DFT results

1. hexagonal Au₃TlBi₂ [#187]: r2SCAN meta-GGA formation energy 0.12 eV per atom